Cs2HgBr4 (space group P21/c) / r²SCAN+rVV10 / net spin moment 0.0 Bohr magnetons per atom
Ba2 K1 O6 Os1 (space group P21/c, No. 14) / r2SCAN (remark: the magnetic order is undecided) / net spin moment 0.1 Bohr magnetons per atom
Mn4 O6 Si1 (space group I-4, No. 82) / r²SCAN+U / net spin moment 0.0 Bohr magnetons per atom
Al1 Nb1 Sn4 Th3 (space group Cmcm, No. 63) / r2SCAN / net spin moment 0.0 Bohr magnetons per atom